First-principles data

Lu5Ru2O12 [C2/m], (001) surface, ending in half a plane of Ru over 2 O, from the bulk band edges by HSE06 => surface electron affinity 5.73 eV
hexagonal silver copper aluminum oxide (AgCuAl2O4) [P-6m2], (0001) surface, top layer a half-occupied layer of Ag, then O, from the bulk band edges by HSE06 => surface electron affinity 1.16 eV